[r2SCAN meta-GGA] Cu11As (space group P-3m1): bulk elastic modulus = 153 GPa